| formula | symmetry | case | theory | remark | result |
|---|---|---|---|---|---|
| antimony phosphide | P-1 | neutral Sb vacancy defect (Vac_{Sb}), P-rich case, periodic cell with 36 atoms | r2SCAN+D3(BJ) | doubtful: the cells may differ in a second way, such as a distortion that only some of them made, so their differences needn't come from the stated change | formation energy 0.74 eV |
| Al8Ru | I4/mmm | - | PBEsol | - | volume 15.3 Å³/atom |
| MgP2Zn2 | P-3m1 | - | HSE06 | - | computed band gap 1.19 eV |
| Al19Ga3In2Sb24 | P3 | well-separated dopants | HSE06 | - | computed widest gap near the Fermi level 1.103 eV; computed gap between filled and empty levels 1.103 eV; interaction energy of the pair (negative for attraction) -0.004 eV |